Relaxed structures from a DFT study of interstitial Mn in In4AsP3 (P-43m)

They can include metastable forms and reference structures, such as a clean host or a free molecule. Learned potentials proposed many of the starting structures, and made any amorphous part.

A periodic cell (As6In24MnP18, charge +3, atomic moments summing to 3.8 μB), relaxed in r2SCAN+rVV10 with forces of up to 0.20 eV/Å left:
49
Lattice="-5.9341 -5.9341 5.9341 -5.9341 5.9341 5.9341 -5.9341 0 -11.8683" pbc="T T T"
In -7.488 1.492 -7.476
As -5.915 0.032 -5.996
P -8.944 2.938 -5.976
P -8.869 -3.015 -5.892
In -10.391 1.496 -4.462
In -10.541 -4.423 -4.444
In -7.449 -1.339 -4.445
P -11.926 -2.946 -2.951
P -8.943 0.032 -2.955
P -2.983 -0.035 -3.008
P -5.929 2.939 -2.957
P -11.865 2.982 -3.023
In -13.376 1.506 -1.645
In -10.341 -1.548 -1.549
In -4.378 -1.496 -1.483
In -7.43 1.493 -1.506
In -10.388 4.393 -1.521
In -7.466 -4.418 -1.369
P -8.942 -2.945 0.035
As -11.897 -0.004 0.001
As -5.955 -0.049 -0.021
P -8.881 2.979 -0.044
In -10.376 -4.439 1.512
In -13.385 -1.65 1.483
In -7.437 -1.521 1.522
Mn -13.394 1.5 1.494
In -10.238 1.503 1.486
In -4.443 1.477 1.488
In -7.439 4.404 1.499
P -14.814 0.029 2.904
P -2.979 -0.04 2.944
P -11.949 2.911 2.893
P -5.942 2.938 2.942
P -5.947 -3.012 2.964
P -8.893 -0.024 2.974
In -7.488 -4.444 4.405
In -10.359 -1.521 4.421
In -4.477 -1.501 4.377
In -7.419 1.486 4.413
In -4.449 4.41 4.385
P -8.927 -2.998 5.92
As -11.863 -0.034 5.933
As -5.945 -0.043 5.935
P -8.91 2.914 5.906
As -5.974 5.898 5.884
In -7.482 -1.526 7.415
In -10.379 1.501 7.429
In -7.474 4.41 7.405
P -8.93 -0.021 8.872

A periodic cell (As6In24MnP18, charge +1, atomic moments summing to 3.8 μB), relaxed in r2SCAN+rVV10:
49
Lattice="-5.9341 -5.9341 5.9341 -5.9341 5.9341 5.9341 -5.9341 0 -11.8683" pbc="T T T"
In -7.474 1.501 -7.45
P -8.932 2.959 -5.966
P -8.867 -2.977 -5.927
As -11.874 -0.006 -5.91
As -5.93 0.04 -5.939
In -10.471 -4.363 -4.384
In -7.459 -1.399 -4.407
In -10.371 1.525 -4.437
P -5.958 -2.977 -2.983
P -2.971 -0.015 -2.963
P -11.851 3.005 -2.995
P -11.924 -2.915 -2.924
P -8.925 0.052 -2.942
P -5.909 2.953 -2.935
In -13.367 1.529 -1.604
In -10.364 -1.478 -1.498
In -4.412 -1.502 -1.482
In -7.431 1.518 -1.486
In -10.376 4.451 -1.501
In -7.493 -4.363 -1.401
As -11.916 0.031 0.047
As -5.944 -0.011 0.01
P -8.885 3.005 -0.015
P -8.94 -2.912 0.061
In -10.356 -4.43 1.539
In -13.381 -1.646 1.512
In -1.53 -1.498 1.496
In -10.275 1.534 1.511
In -4.437 1.502 1.518
In -7.428 4.434 1.523
In -7.43 -1.492 1.551
Mn -13.491 1.529 1.592
P -14.789 0.001 2.924
P -5.948 -2.984 2.99
P -8.89 0.013 2.993
P -2.981 -0.019 2.972
P -5.931 2.972 2.976
In -7.474 -4.425 4.442
In -10.373 -1.479 4.44
In -4.461 -1.502 4.428
In -7.423 1.515 4.442
As -5.951 -5.915 5.948
P -8.931 -2.964 5.939
As -11.887 0.019 5.94
P -8.906 2.951 5.938
In -7.483 -1.498 7.433
In -10.379 1.518 7.446
P -8.922 0.008 8.895
In -10.38 -1.478 10.364

A periodic cell (As6In24MnP18, charge -1, atomic moments summing to 3.5 μB), relaxed in r2SCAN+rVV10 with forces of up to 0.20 eV/Å left:
49
Lattice="-5.9341 -5.9341 5.9341 -5.9341 5.9341 5.9341 -5.9341 0 -11.8683" pbc="T T T"
In -7.54 1.44 -7.506
P -8.942 -2.985 -6.146
As -5.881 0.028 -6.027
P -8.963 2.899 -6
As -11.639 -5.741 -5.732
In -7.468 -1.515 -4.696
In -10.415 1.47 -4.479
In -13.274 4.497 -4.522
In -9.729 -3.777 -3.806
P -12.087 -2.997 -3.046
P -8.919 0.015 -2.993
P -2.949 -0.015 -2.978
P -11.917 2.903 -3.013
P -5.939 2.918 -3.026
P -5.982 -2.961 -2.878
Mn -8.122 -2.15 -2.173
In -10.655 -1.525 -1.565
In -13.442 1.439 -1.617
In -4.397 -1.514 -1.492
In -7.467 1.51 -1.53
In -10.398 4.299 -1.544
P -8.852 -2.965 -0.064
As -11.966 0.027 0.031
As -5.957 -0.004 -0.01
P -8.92 2.935 0.017
In -13.426 -1.633 1.445
In -10.318 -4.426 1.47
In -7.465 -1.515 1.505
In -10.425 1.534 1.523
In -4.447 1.517 1.493
In -7.451 4.382 1.523
P -6.011 -3.019 2.93
P -14.868 -0.193 2.93
P -3.013 -0.061 2.883
P -8.951 -0.005 2.945
P -5.953 2.942 2.987
In -4.496 -1.54 4.311
In -10.375 -1.569 4.365
In -13.371 1.188 4.434
In -7.466 1.468 4.416
In -7.351 -4.566 4.493
In -4.542 4.478 4.49
P -8.944 -3.049 5.832
As -5.974 -0.075 5.896
P -8.854 2.978 5.929
As -11.786 -0.091 5.988
In -7.581 -1.546 7.345
In -10.346 1.556 7.433
P -8.985 -0.062 8.843

A periodic cell (As6In24MnP18, charge -3, atomic moments summing to 3.8 μB), relaxed in r2SCAN+rVV10 with forces of up to 0.13 eV/Å left:
49
Lattice="-5.9341 -5.9341 5.9341 -5.9341 5.9341 5.9341 -5.9341 0 -11.8683" pbc="T T T"
In -7.583 1.585 -7.429
P -9.042 -2.919 -5.962
As -6.047 0.034 -5.955
P -9.037 3.101 -6.002
In -10.566 -4.363 -4.458
In -7.58 -1.469 -4.453
In -10.407 1.58 -4.499
In -13.389 -1.318 -4.194
P -2.857 -0.271 -3.174
P -11.937 3.07 -3.079
P -6.04 -2.923 -3.02
P -9.055 -0.007 -3.015
P -11.942 -2.903 -2.884
P -4.446 2.195 -2.176
In -7.495 1.711 -1.857
In -7.536 -4.406 -1.621
In -4.491 -1.443 -1.612
In -10.436 4.506 -1.571
In -10.455 -1.435 -1.458
In -13.409 1.676 -1.544
As -6.025 0.123 -0.159
P -9.032 2.904 -0.156
P -8.898 -2.906 -0.073
As -12.036 0.075 -0.045
Mn -13.916 -1.064 1.103
In -7.431 4.197 1.297
In -10.215 -4.528 1.36
In -7.441 -1.404 1.406
In -1.571 -1.414 1.401
In -4.423 1.515 1.41
In -10.498 1.574 1.424
In -12.15 -2.407 2.339
P -6.031 -2.897 2.922
P -3.033 0.002 2.947
P -14.978 0.087 2.866
P -8.912 0.134 2.859
P -5.928 2.94 2.883
In -7.808 -4.231 4.216
In -4.549 -1.451 4.411
In -7.497 1.602 4.371
In -4.606 4.52 4.397
In -10.152 -1.348 4.499
As -6.164 -5.742 5.774
As -11.95 -0.003 5.838
As -6.048 0.068 5.935
P -9.004 3.016 5.886
P -8.79 -2.779 6.196
In -10.496 1.555 7.383
P -9.039 0.177 8.962

A periodic cell (As6In24MnP18, charge +5), relaxed in r2SCAN+rVV10 with forces of up to 0.10 eV/Å left:
49
Lattice="-5.9341 -5.9341 5.9341 -5.9341 5.9341 5.9341 -5.9341 0 -11.8683" pbc="T T T"
P -8.906 -0.034 -8.893
In -7.522 1.501 -7.437
As -5.902 0.076 -5.978
P -8.958 2.968 -5.951
As -11.868 -0.044 -5.882
P -8.758 -3.111 -5.746
In -10.621 -4.373 -4.384
In -7.455 -1.288 -4.412
In -10.382 1.506 -4.448
P -2.974 -0.025 -2.996
P -11.843 3.027 -3.036
P -11.99 -2.887 -2.891
P -8.953 0.076 -2.907
P -5.912 2.967 -2.922
In -13.39 1.557 -1.701
In -10.316 -1.559 -1.558
In -7.397 1.499 -1.483
In -4.315 -1.458 -1.42
In -10.433 4.344 -1.426
In -7.484 -4.361 -1.278
As -5.947 -0.048 -0.003
As -0.043 0.005 -0.032
P -8.811 3.024 -0.029
P -8.971 -2.884 0.102
As -11.999 0.168 0.143
In -13.389 -1.689 1.518
In -1.552 -1.481 1.469
Mn -13.393 1.508 1.517
In -10.138 1.545 1.519
In -4.44 1.487 1.512
In -7.385 4.445 1.547
In -10.372 -4.427 1.561
In -7.414 -1.481 1.57
P -14.703 0.194 2.82
P -12.043 2.817 2.803
P -5.962 -3.018 2.985
P -8.866 0.004 3.023
P -5.912 2.962 2.976
In -4.54 -1.455 4.344
In -7.517 -4.415 4.437
In -10.355 -1.486 4.438
In -7.371 1.508 4.443
P -8.948 -2.971 5.942
As -11.846 0.005 5.949
P -8.882 2.915 5.929
In -7.526 -1.492 7.424
In -10.377 1.546 7.441
P -8.955 0.011 8.89
In -10.38 -1.486 10.359

A periodic cell (As6In24MnP18, charge +5, atomic moments summing to 2.8 μB), relaxed in r2SCAN+rVV10 with forces of up to 0.24 eV/Å left:
49
Lattice="-5.9341 -5.9341 5.9341 -5.9341 5.9341 5.9341 -5.9341 0 -11.8683" pbc="T T T"
P -8.895 -0.048 -8.889
In -7.467 1.446 -7.405
P -8.879 -3.073 -5.969
P -8.876 2.975 -5.953
As -5.953 -0.056 -5.921
As -11.875 -0.046 -5.922
In -10.288 1.441 -4.506
In -4.428 1.451 -4.391
In -7.416 -1.556 -4.349
In -10.49 -4.309 -4.176
P -11.628 3.169 -3.186
P -8.928 -0.046 -2.965
P -11.986 -2.888 -2.856
P -2.943 -0.028 -2.93
P -5.908 2.913 -2.93
P -14.827 0.065 -2.825
In -13.076 1.824 -1.791
In -10.401 -1.466 -1.453
In -4.402 -1.539 -1.479
In -7.454 1.469 -1.497
In -10.272 4.497 -1.468
In -7.412 -4.385 -1.438
Mn -14.805 0.353 -0.259
P -8.972 -2.983 0.003
As -5.95 -0.057 -0.017
As -17.667 0.078 -0.044
As -12.031 0.075 -0.03
P -8.909 2.936 -0.014
In -1.502 -1.429 1.443
In -7.501 -1.519 1.498
In -4.427 1.437 1.487
In -10.39 1.532 1.524
In -7.476 4.409 1.506
In -13.344 -1.612 1.601
P -5.969 -2.96 2.939
P -8.956 -0.031 2.943
P -14.775 0.054 2.948
P -5.995 2.867 2.9
P -11.849 2.949 3.009
In -7.456 -4.386 4.419
In -4.473 -1.555 4.395
In -7.478 1.443 4.414
In -4.546 4.224 4.364
In -10.362 -1.528 4.458
P -8.907 -2.984 5.974
As -11.85 -0.019 5.968
P -8.843 2.942 5.952
In -7.497 -1.476 7.464
In -10.376 1.544 7.472

A periodic cell (As6In24MnP18, charge +7), relaxed in r2SCAN+rVV10 with forces of up to 0.15 eV/Å left:
49
Lattice="-5.9341 -5.9341 5.9341 -5.9341 5.9341 5.9341 -5.9341 0 -11.8683" pbc="T T T"
In -7.532 1.464 -7.468
As -5.904 0.047 -6.001
P -8.965 2.938 -5.995
As -11.87 -0.076 -5.897
P -8.737 -3.174 -5.772
In -10.373 1.472 -4.478
In -10.645 -4.362 -4.422
In -7.475 -1.314 -4.444
In -4.445 1.469 -4.384
P -11.822 3.011 -3.078
P -2.968 -0.058 -3.027
P -12.009 -2.908 -2.908
P -8.954 0.046 -2.93
P -5.901 2.942 -2.933
In -13.424 1.564 -1.801
In -10.312 -1.592 -1.6
In -7.383 1.462 -1.508
In -4.27 -1.45 -1.41
In -10.456 4.297 -1.424
In -7.492 -4.355 -1.28
P -8.801 2.994 -0.065
As -5.952 -0.094 -0.021
P -9.003 -2.904 0.086
As -12.034 0.17 0.13
In -1.551 -1.507 1.432
In -13.407 -1.767 1.507
Mn -13.384 1.445 1.478
In -4.433 1.461 1.485
In -10.096 1.554 1.532
In -7.378 4.415 1.531
In -7.428 -1.52 1.551
P -14.684 0.178 2.769
P -12.062 2.765 2.762
P -2.97 -0.073 2.944
P -5.902 2.932 2.947
P -5.973 -3.052 2.954
P -8.861 -0.025 3.008
In -4.597 -1.44 4.268
In -7.522 -4.44 4.409
In -10.356 -1.501 4.413
In -7.355 1.488 4.421
In -4.443 4.424 4.392
P -8.959 -3.005 5.9
As -11.853 -0.025 5.915
P -8.871 2.882 5.901
As -5.965 5.909 5.87
In -7.544 -1.529 7.378
In -10.386 1.541 7.401
P -8.97 -0.027 8.841

A periodic cell (As6In24MnP18, charge -2, atomic moments summing to 2.8 μB), relaxed in r2SCAN+rVV10:
49
Lattice="-5.9341 -5.9341 5.9341 -5.9341 5.9341 5.9341 -5.9341 0 -11.8683" pbc="T T T"
In -7.535 1.431 -7.517
P -8.944 -3 -6.163
As -5.895 0.013 -6.028
P -8.974 2.872 -6.007
As -11.641 -5.737 -5.73
In -7.458 -1.557 -4.676
In -13.254 4.48 -4.531
In -10.353 1.412 -4.423
In -9.719 -3.784 -3.796
P -12.094 -2.996 -3.042
P -2.923 0.021 -2.977
P -11.916 2.869 -3.023
P -5.909 2.92 -3.027
P -5.93 -2.882 -2.886
P -8.858 -0.022 -2.923
Mn -8.119 -2.211 -2.186
In -13.462 1.421 -1.634
In -10.625 -1.553 -1.543
In -4.367 -1.475 -1.503
In -7.45 1.541 -1.518
In -10.413 4.265 -1.532
P -8.877 -2.89 -0.012
As -11.97 0.023 0.024
As -5.95 0 -0.01
P -8.922 2.929 0.047
In -10.297 -4.425 1.441
In -13.417 -1.664 1.428
In -7.483 -1.475 1.528
In -4.437 1.506 1.484
In -7.449 4.403 1.519
In -10.448 1.538 1.561
P -6.008 -3.001 2.931
P -14.924 -0.28 2.878
P -2.996 -0.071 2.865
P -8.938 0.027 2.987
P -5.941 2.943 2.974
In -4.483 -1.539 4.307
In -13.483 1.235 4.323
In -10.388 -1.539 4.379
In -7.45 1.497 4.443
In -7.335 -4.552 4.495
In -4.553 4.472 4.503
P -8.941 -3.038 5.831
As -5.954 -0.07 5.906
As -11.877 -0.038 5.918
P -8.87 2.98 5.95
In -7.575 -1.544 7.347
In -10.397 1.538 7.404
P -9.02 -0.071 8.825

A periodic cell (As6In24MnP18, charge -2, atomic moments summing to 4 μB), relaxed in r2SCAN+rVV10 with forces of up to 0.16 eV/Å left:
49
Lattice="-5.9341 -5.9341 5.9341 -5.9341 5.9341 5.9341 -5.9341 0 -11.8683" pbc="T T T"
In -7.52 1.455 -7.52
P -9.012 -3.01 -6.197
As -5.912 0.002 -6.021
P -8.95 2.903 -6.008
As -11.634 -5.742 -5.724
In -7.507 -1.575 -4.717
In -10.383 1.467 -4.476
In -13.267 4.496 -4.525
In -9.701 -3.806 -3.807
P -12.05 -2.994 -3.052
P -2.949 0.017 -2.967
P -11.907 2.905 -3.026
P -5.915 2.898 -3.032
P -5.925 -2.985 -2.863
P -8.942 0.004 -2.935
Mn -8.066 -2.138 -2.202
In -13.465 1.462 -1.643
In -10.682 -1.468 -1.537
In -4.38 -1.512 -1.492
In -7.472 1.515 -1.52
In -10.4 4.285 -1.523
P -8.888 -2.907 -0.102
As -5.959 -0.017 -0.022
P -8.913 2.94 0.049
As -12.012 0.071 0.053
In -10.302 -4.445 1.425
In -13.413 -1.644 1.456
In -7.499 -1.509 1.492
In -10.412 1.511 1.537
In -4.453 1.519 1.476
In -7.454 4.399 1.553
P -6.019 -3.011 2.915
P -14.883 -0.248 2.92
P -2.998 -0.029 2.865
P -8.938 -0.007 2.963
P -5.941 2.939 2.988
In -4.509 -1.504 4.278
In -10.374 -1.57 4.369
In -13.392 1.176 4.414
In -7.475 1.5 4.43
In -7.328 -4.561 4.502
In -4.546 4.466 4.508
P -8.926 -3.05 5.835
As -5.974 -0.048 5.894
As -11.802 -0.101 5.992
P -8.867 2.975 5.966
In -7.556 -1.552 7.347
In -10.355 1.534 7.446
P -8.988 -0.085 8.851

A periodic cell (As6In24MnP18, atomic moments summing to 3.2 μB), relaxed in r2SCAN+rVV10 with forces of up to 0.21 eV/Å left:
49
Lattice="-5.9341 -5.9341 5.9341 -5.9341 5.9341 5.9341 -5.9341 0 -11.8683" pbc="T T T"
In -7.474 1.513 -7.468
In -10.375 -1.552 -7.404
As -5.923 0.062 -5.957
P -8.924 2.964 -5.965
As -11.877 -5.914 -5.907
P -8.806 -2.968 -5.898
As -11.863 -0.006 -5.913
In -10.425 -4.385 -4.366
In -7.456 -1.338 -4.412
In -10.376 1.541 -4.432
P -11.858 3.002 -2.982
P -5.904 2.953 -2.951
P -11.917 -2.916 -2.947
P -2.986 -0.033 -2.949
P -8.932 0.072 -2.937
In -13.366 1.517 -1.586
In -4.457 -1.556 -1.497
In -10.368 -1.481 -1.504
In -7.431 1.534 -1.489
In -10.369 4.459 -1.504
In -7.523 -4.369 -1.439
As -11.902 0.035 0.042
As -5.944 -0.005 0.001
P -8.886 3.007 -0.018
P -8.931 -2.909 0.059
In -10.34 -4.434 1.533
In -13.38 -1.61 1.514
In -7.421 -1.494 1.547
In -1.531 -1.5 1.509
In -10.272 1.527 1.505
In -4.437 1.497 1.519
In -7.436 4.443 1.515
Mn -13.544 1.626 1.678
P -14.808 -0.034 2.949
P -11.911 2.96 2.874
P -5.948 -2.997 2.982
P -8.886 0.004 2.992
P -2.994 -0.029 2.983
P -5.94 2.97 2.969
In -7.473 -4.441 4.439
In -10.373 -1.489 4.435
In -7.423 1.51 4.446
In -4.452 4.446 4.435
P -8.923 -2.967 5.94
As -11.898 0.025 5.917
P -8.901 2.943 5.947
In -7.477 -1.49 7.433
In -10.382 1.502 7.441
P -8.927 -0.002 8.902

A periodic cell (As6In24MnP18, atomic moments summing to 4.3 μB), relaxed in r2SCAN+rVV10 with forces of up to 0.16 eV/Å left:
49
Lattice="-5.9341 -5.9341 5.9341 -5.9341 5.9341 5.9341 -5.9341 0 -11.8683" pbc="T T T"
In -7.457 1.505 -7.447
P -8.927 2.952 -5.965
As -11.857 -5.923 -5.912
P -8.867 -2.959 -5.938
As -5.918 0.028 -5.946
In -10.455 -4.338 -4.381
In -7.462 -1.397 -4.406
In -10.379 1.522 -4.435
P -5.972 -2.978 -2.984
P -2.954 -0.002 -2.954
P -11.867 2.985 -2.988
P -11.921 -2.902 -2.931
P -8.932 0.054 -2.938
P -5.905 2.943 -2.935
In -13.385 1.518 -1.598
In -10.369 -1.487 -1.482
In -4.432 -1.484 -1.496
In -7.453 1.537 -1.482
In -10.359 4.447 -1.541
In -7.465 -4.383 -1.393
As -11.921 0.034 0.049
As -5.956 0.005 0.01
P -8.901 3.016 -0.004
P -8.922 -2.925 0.052
In -10.346 -4.434 1.531
In -13.381 -1.639 1.522
In -7.435 -1.484 1.548
In -1.525 -1.496 1.5
In -10.291 1.537 1.517
In -4.438 1.485 1.522
In -7.431 4.432 1.532
Mn -13.505 1.55 1.561
P -14.769 0.032 2.925
P -5.948 -2.966 2.981
P -8.905 0 2.998
P -2.972 -0.008 2.969
P -5.944 2.951 2.976
In -7.44 -4.435 4.446
In -10.354 -1.511 4.448
In -4.458 -1.487 4.423
In -7.457 1.517 4.448
In -4.456 4.429 4.426
P -8.915 -2.99 5.948
As -11.862 -0.007 5.949
As -5.957 0.004 5.948
P -8.917 2.983 5.941
In -7.486 -1.494 7.429
In -10.376 1.528 7.447
P -8.941 -0.009 8.893

A periodic cell (As6In24MnP18, charge +2, atomic moments summing to 4.5 μB), relaxed in r2SCAN+rVV10 with forces of up to 0.10 eV/Å left:
49
Lattice="-5.9341 -5.9341 5.9341 -5.9341 5.9341 5.9341 -5.9341 0 -11.8683" pbc="T T T"
In -7.487 1.488 -7.472
As -5.917 0.03 -5.99
P -8.939 2.942 -5.97
P -8.883 -3.009 -5.911
In -7.449 -1.373 -4.451
In -10.388 1.492 -4.462
In -10.533 -4.434 -4.444
P -11.93 -2.948 -2.962
P -8.934 0.029 -2.961
P -2.988 -0.031 -2.994
P -5.932 2.942 -2.962
P -11.87 2.984 -3.026
In -10.338 -1.554 -1.56
In -13.374 1.495 -1.643
In -4.412 -1.517 -1.504
In -7.429 1.488 -1.506
In -10.389 4.389 -1.515
In -7.464 -4.433 -1.377
P -8.935 -2.946 0.032
As -11.88 -0.005 -0.014
As -5.947 -0.038 -0.018
P -8.876 2.981 -0.036
In -10.371 -4.443 1.513
In -13.382 -1.637 1.481
In -7.43 -1.512 1.522
In -1.552 -1.517 1.465
Mn -13.391 1.497 1.491
In -10.247 1.493 1.482
In -4.446 1.478 1.49
In -7.434 4.413 1.515
P -14.825 0.028 2.917
P -2.985 -0.034 2.949
P -11.922 2.924 2.916
P -5.953 -3.008 2.962
P -8.89 -0.018 2.976
P -5.937 2.942 2.95
In -7.488 -4.442 4.408
In -10.366 -1.518 4.414
In -4.469 -1.516 4.386
In -7.422 1.491 4.419
In -4.444 4.416 4.397
P -8.933 -2.992 5.918
As -11.861 -0.033 5.939
As -5.942 -0.037 5.929
P -8.915 2.924 5.906
As -5.98 5.9 5.885
In -7.487 -1.518 7.402
In -10.379 1.504 7.426
P -8.931 -0.019 8.867

A periodic cell (As6In24MnP18, charge +4, atomic moments summing to 3.2 μB), relaxed in r2SCAN+rVV10 with forces of up to 0.27 eV/Å left:
49
Lattice="-5.9341 -5.9341 5.9341 -5.9341 5.9341 5.9341 -5.9341 0 -11.8683" pbc="T T T"
In -7.508 1.49 -7.467
As -5.921 0.04 -5.991
P -8.941 2.958 -5.973
P -8.837 -3.068 -5.861
As -11.862 -0.059 -5.909
In -10.372 1.498 -4.471
In -10.591 -4.409 -4.438
In -7.459 -1.347 -4.446
In -4.449 1.495 -4.409
P -8.931 0.043 -2.956
P -2.989 -0.046 -3.022
P -11.845 2.99 -3.04
P -5.928 2.957 -2.961
P -11.946 -2.93 -2.927
In -13.375 1.514 -1.689
In -10.336 -1.529 -1.56
In -4.339 -1.492 -1.454
In -7.41 1.493 -1.512
In -10.406 4.389 -1.501
In -7.482 -4.41 -1.333
P -8.861 2.99 -0.059
P -8.968 -2.93 0.042
As -5.961 -0.065 -0.028
As -11.906 0.05 0.017
In -13.388 -1.637 1.489
In -7.439 -1.526 1.529
Mn -13.403 1.492 1.496
In -10.185 1.512 1.493
In -4.438 1.463 1.486
In -7.419 4.398 1.508
P -2.969 -0.056 2.949
P -14.804 0.081 2.889
P -11.977 2.861 2.861
P -5.929 2.928 2.945
P -5.959 -3.038 2.954
P -8.879 -0.025 2.984
In -4.524 -1.491 4.332
In -7.507 -4.453 4.405
In -10.358 -1.516 4.422
In -7.391 1.47 4.417
In -4.451 4.415 4.382
P -8.935 -3 5.916
As -11.866 -0.031 5.928
P -8.895 2.89 5.908
As -5.979 5.9 5.88
In -7.501 -1.533 7.412
In -10.379 1.492 7.42
In -7.476 4.404 7.391
P -8.934 -0.019 8.867

A periodic cell (As6In24MnP18, charge +1, atomic moments summing to 3.8 μB), relaxed in r2SCAN+rVV10 with forces of up to 0.11 eV/Å left:
49
Lattice="-5.9341 -5.9341 5.9341 -5.9341 5.9341 5.9341 -5.9341 0 -11.8683" pbc="T T T"
As -5.958 -0.012 -11.842
In -7.471 -1.488 -10.322
In -10.373 -1.502 -7.414
In -7.562 1.494 -7.406
P -8.902 -2.95 -5.907
As -6.037 -0.074 -5.943
As -11.887 -0.029 -5.898
P -8.923 3.019 -5.896
In -10.377 -4.423 -4.462
In -10.398 1.533 -4.451
In -13.376 -1.53 -4.362
In -7.488 -1.539 -4.326
P -8.899 0.085 -2.987
P -11.9 2.955 -2.969
P -14.826 -0.002 -2.927
P -2.972 0.032 -2.943
P -11.817 -2.998 -2.847
In -4.405 -1.469 -1.465
In -10.34 -1.326 -1.486
In -13.386 1.52 -1.476
In -7.407 1.512 -1.488
In -10.402 4.33 -1.476
Mn -10.319 -4.416 -1.201
P -8.831 -2.894 -0.105
As -5.965 -0.024 0.033
P -8.866 2.971 0.013
As -11.9 0.038 0.068
In -10.38 -4.416 1.542
In -10.308 1.512 1.514
In -4.48 1.52 1.514
In -7.457 4.448 1.549
In -13.387 -1.496 1.576
In -7.434 -1.526 1.595
P -11.784 3.006 2.948
P -5.91 -2.996 3.002
P -11.849 -2.945 3.004
P -8.898 0.005 3.003
P -3.025 0.009 2.971
P -5.954 2.976 2.999
P -14.868 0.068 3.076
In -13.19 1.548 4.431
In -7.441 -4.416 4.458
In -10.325 -1.507 4.473
In -7.441 1.508 4.468
P -8.892 -2.982 5.982
As -11.84 -0.018 5.982
P -8.896 2.98 5.958
In -10.331 1.509 7.462
In -10.381 -1.49 10.371

A periodic cell (As6In24MnP18, charge +1, atomic moments summing to 3.7 μB), relaxed in r2SCAN+rVV10 with forces of up to 0.16 eV/Å left:
49
Lattice="-5.9341 -5.9341 5.9341 -5.9341 5.9341 5.9341 -5.9341 0 -11.8683" pbc="T T T"
In -7.42 1.47 -7.571
P -8.916 -3.023 -5.974
P -8.832 2.924 -5.976
As -5.969 -0.032 -5.925
As -11.871 5.877 -5.926
In -10.357 -4.465 -4.459
In -7.413 -1.685 -4.436
Mn -7.696 1.45 -4.368
In -10.468 1.535 -4.402
P -11.852 -2.99 -3.033
P -8.828 -0.083 -2.982
P -2.961 -0.04 -2.958
P -6 2.878 -3.006
P -11.935 2.962 -2.945
In -10.39 -1.556 -1.529
In -4.426 -1.55 -1.514
In -13.414 1.44 -1.531
In -10.359 4.383 -1.531
In -7.471 1.467 -1.383
P -8.898 -2.988 -0.023
As -5.921 -0.061 0.012
As -11.847 -0.009 -0.032
P -8.929 2.96 0.032
In -10.299 -4.47 1.491
In -7.427 -1.569 1.51
In -13.378 -1.441 1.492
In -10.34 1.446 1.52
In -4.433 1.47 1.502
In -7.433 4.394 1.525
P -2.989 -0.05 2.947
P -5.926 -3.026 2.962
P -8.906 -0.084 2.956
P -14.852 -0.012 2.971
P -11.834 2.884 2.981
P -5.958 2.892 2.963
In -7.425 -4.476 4.427
In -10.371 -1.57 4.421
In -4.439 -1.541 4.418
In -7.471 1.442 4.421
In -13.375 1.466 4.435
In -4.477 4.364 4.414
P -8.91 -3.031 5.914
As -11.878 -0.062 5.921
As -5.936 -0.029 5.933
P -8.918 2.908 5.924
In -7.465 -1.544 7.405
In -10.364 1.442 7.436
In -7.481 4.388 7.415
P -8.922 -0.083 8.895

A periodic cell (As6In24MnP18, atomic moments summing to 3.1 μB), relaxed in r2SCAN+rVV10 with forces of up to 0.20 eV/Å left:
49
Lattice="-5.9341 -5.9341 5.9341 -5.9341 5.9341 5.9341 -5.9341 0 -11.8683" pbc="T T T"
In -7.486 1.444 -7.478
P -8.925 -3.025 -6.015
As -5.945 -0.018 -5.97
P -8.921 2.924 -5.982
In -7.467 -1.586 -4.542
In -10.379 1.465 -4.486
In -10.367 -4.432 -4.45
In -13.353 4.406 -4.415
P -11.937 -3.023 -3.01
P -2.983 0.024 -3.011
P -11.881 2.896 -2.986
P -8.952 0.013 -2.93
Mn -7.593 -1.716 -1.923
In -10.493 -1.531 -1.568
In -13.413 1.434 -1.573
In -4.345 -1.514 -1.5
In -7.46 1.561 -1.529
In -10.41 4.357 -1.523
P -8.825 -2.871 -0.074
As -11.923 -0.024 0
As -5.987 -0.049 -0.04
P -8.912 2.97 0.003
In -10.339 -4.39 1.413
In -13.413 -1.567 1.475
In -10.382 1.501 1.465
In -4.462 1.476 1.481
In -7.454 4.411 1.52
In -7.467 -1.502 1.598
P -11.862 -2.981 2.917
P -14.916 -0.097 2.91
P -3.001 -0.045 2.932
P -5.944 -3.003 2.962
P -8.95 0.023 2.984
P -5.962 2.927 2.961
P -11.812 2.895 3.07
In -13.465 1.381 4.34
In -7.459 -4.455 4.414
In -10.408 -1.513 4.414
In -4.449 -1.538 4.396
In -7.463 1.492 4.438
In -4.46 4.398 4.406
P -8.952 -3.003 5.891
As -5.965 -0.061 5.915
As -11.924 -0.019 5.918
As -5.948 5.913 5.92
P -8.88 2.955 5.963
In -7.502 -1.559 7.402
In -10.399 1.495 7.397
P -8.956 -0.047 8.845
